Ag adatom on free-standing monolayer 2H-WSe₂ was studied in r2SCAN+rVV10 (remark: not checked against measurements), where its ΔHf(q = 0) vs fcc Ag equals 2.45 eV.